Simulation summary

r²SCAN+rVV10 predicts that a C atom (in a molecule with no bond to the surface; bonded to H and 2 C; one of 4 alike) of intact adsorbed benzotriazole on amorphous SiO2 with 4.1 OH groups/nm² (θ = 0.69 nm⁻²) (remark: one small patch, and a learned potential made the glass; the surface is metastable, as it has a lower form) has an interatomic distance between bonded C and H atoms of 1.08 Å, a d_min(C–C) of 1.38 Å, a C-C bond length (max) of 1.41 Å and a height above the topmost non-hydrogen atom of the adsorbate-free surface of -1.4 Å. detailed balance with unit sticking on r²SCAN+rVV10//rev-vdW-DF2 gives C2H4 on the mixed aluminum/cobalt-terminated CoAl (110) surface (remark: the same calculation in rev-vdW-DF2 missed its lab check on binding energies; the slab's lower magnetic state isn't used) a log10 of the rate constant for desorption in s⁻¹ at 200 °C of -0.7, a log10 of the rate constant for desorption in s⁻¹ at 300 °C of 2.4 and a log10 of the rate constant for desorption in s⁻¹ at 400 °C of 4.5. HSE06 hybrid DFT gives S_ad on free-standing puckered single-layer SnS a lowest-energy charge state for a mid-gap Fermi level of 0.00 e, a most positive stable charge state of 2 e and a minimum stable charge state of -2 e. r²SCAN+rVV10 predicts that a free-standing (01-11) film of 6 cation layers cut from hexagonal (P-3m1) La2O3 (ε_∥ = -2% (biaxial), both faces clean, (hkl) in the 3.9 × 3.9 × 6.1 Å setting) (remark: not checked against measurements) has an effective CN in cation plane 1, numbered from the surface inward and averaged over both faces of 5.2, an effective CN in cation plane 2, numbered from the surface inward and averaged over both faces of 6.0 and an effective CN in cation plane 3, numbered from the surface inward and averaged over both faces of 5.9. HSE06 on r²SCAN geometries gives an O atom (bonded to 2 In and 1 Ga; to 2 In, 1 Ga and 1 Zn without the defect; 2.67 Å from the defect) at an O vacancy holding two H (charge 0; as two H on metals; the missing O was bonded to 2 In, 1 Ga and 1 Zn; nearest metals Ga at 2.0 Å, In at 2.4 Å, Zn at 2.4 Å, In at 2.5 Å and In at 3.2 Å) in amorphous multicomponent oxide with In, Ga and Zn cations in a mole ratio of 4:1:1 (remark: such values missed their lab check; a learned potential made the glass) a nuclear quadrupole coupling constant C_Q of ¹⁷O of 5.83 MHz. LAK on r²SCAN geometries gives an O atom (bonded to 4 In at 2.12 to 2.27 Å) in a-InGaO (In:Ga = 2:1) (pristine, quenched model 2) (remark: such values missed their lab check; a learned potential made the glass) a nuclear quadrupole coupling constant C_Q of ¹⁷O of 2.40 MHz. r2SCAN meta-GGA gives an O atom (bonded to 2 Ga and 1 Zn; 2.57 Å from the defect) at interstitial H (charge +1; as a hydroxyl; nearest metals Ga at 2.4 Å, Zn at 2.5 Å, Zn at 2.6 Å, Ga at 2.8 Å and Zn at 3.1 Å) in a-GaZnO (Ga:Zn = 1:2) (remark: such values missed their lab check; a learned potential made the glass) a nuclear quadrupole coupling constant C_Q of ¹⁷O of 5.24 MHz and an asymmetry parameter η of the electric field gradient tensor of 0.30. PBE0-D3(BJ) gives gaseous AgCl(CNMe) (CNMe: methyl isocyanide) a molecular dipole of 11.34 D, an E(HOMO) of -6.92 eV, a computed HOMO/LUMO gap, ΔE_H-L of 5.67 eV, a zero-point vibrational energy of 126.9 kJ mol⁻¹, an absolute entropy at 298 K (standard state) of 345 J/(mol K) and a wavenumber of the strongest IR-active mode in the harmonic approximation of 2339 cm^-1. LAK on r²SCAN geometries gives an In atom (bonded to 5 O and 1 H; to 6 O without the defect; 2.12 Å from the defect) at an O vacancy holding one H (charge +1; as H on metal; the missing O was bonded to 3 In and 1 Ga; nearest metals In at 1.9 Å, In at 2.2 Å, In at 2.6 Å, Ga at 2.7 Å and In at 3.8 Å) in amorphous multicomponent oxide with In, Ga and Zn cations in a mole ratio of 3:2:1 (remark: such values missed their lab check, which had only other elements; a learned potential made the glass; the sign means little, as η is near 1) a C_Q(¹¹⁵In) of -155 MHz. r2SCAN meta-GGA gives an O atom (bonded to 1 In, 1 Ga and 1 Zn; 2.38 Å from the defect) at an O vacancy holding one H (charge +1; as H on metal; the missing O was bonded to 1 In, 1 Ga and 2 Zn; nearest metals Zn at 1.7 Å, Zn at 1.9 Å, Ga at 2.2 Å, In at 2.5 Å and Zn at 3.1 Å) in a-InGaZnO4 (low density, 4.75 g/cc) (remark: not checked against measurements; a learned potential made the glass; without the cell's charged background, about 0.2 eV higher per unit of positive charge; with the core hole its sign may differ) an initial-state O 1s core-level binding energy shift relative to the O average in the defect-free film of 0.12 eV and an initial-state chemical shift of the O 1s XPS binding energy from the same atom's defect-free value of 0.26 eV. r²SCAN on HSE06 geometries gives the Ni_Hf defect in m-hafnium dioxide (charge -1, spin 1/2, about C1 symmetry, nucleus: O with 1 Ni at 1.86 Å and 2 Hf at 2.06 to 2.11 Å, 1.86 Å from the atom with the most spin) (remark: the ground state is unsure) a nuclear quadrupole coupling constant of ¹⁷O of -6.01 MHz and a local spin population from Voronoi analysis of -0.039 electrons. r²SCAN-D4//PBE0-D3(BJ) gives the gas-phase reaction AlMe2(CH2tBu) → AlMe2 + CH2tBu (remark: not checked against measurements) a bond dissociation enthalpy (BDE) at 298 K of 301.6 kJ mol⁻¹.